Computed values

| compound | symmetry | case | functional | result |
|---|---|---|---|---|
| HfSnSiO6 | No. 1 | - | PBEsol | energy of formation -2.6 eV per atom |
| TaB | Fm-3m | on the lattice of TaC | optB88-vdW | density of states within about 0.2 eV of the Fermi level 0.172 states/eV per atom; mean Fermi velocity 6.547 10⁵ m/s |